| compound | system | method | remark | result |
|---|---|---|---|---|
| (-111) facet of monoclinic HfO2 bearing 2.3 terminal and 2.3 bridging hydroxyl (OH) groups per square nanometer | reaction Mo(CO)6 → MoC6O6* (in which the surface's O-H bond parts), supercell area of 1.31 nm² | optB88-vdW//r²SCAN+rVV10 | r2SCAN+rVV10 missed its lab check on barriers | activation barrier (from the adsorbed state) 0.60 eV; transition-state energy (relative to the separated reactants) -0.27 eV |
| Mo(110)-(2×1)-O (0.5 ML, threefold hollow sites) | reaction Ru(tmm)(CO)3 → RuC6H6O2* + CO* (Ru(tmm)(CO)3 = tricarbonyl(trimethylenemethane)ruthenium), supercell area of 1.12 nm² | r²SCAN+rVV10 | this method missed its lab check on barriers; a lower, reacted state exists | activation barrier (from the adsorbed state) 0.55 eV |